Computed values

Calculations on Ni2GeO4 (Fd-3m) (temperature: 300, grain: 20, mass of: Ge, mass: 28.1) with Boltzmann equation in r²SCAN+U, with Ge's mass set to 28.1 yield a r2SCAN+U BTE mode-averaged phonon linewidth normalized by frequency at 300 K with mass substitution on one element of 0.90 %, an off-diagonal fraction of the phonon thermal conductivity at 300 K in an r2SCAN+U BTE calculation with the mass of one atomic species changed of 1.00 %, a proportion of heat-carrying phonon scattering caused by 4-phonon interactions at 300 K (Peierls-Boltzmann equation, r2SCAN with a Hubbard U correction, one element assigned a different mass) of 3.0 % and a Λ_50 at 300 K (phonon BTE, r2SCAN+U, mass of one element changed) of 189.7 nm.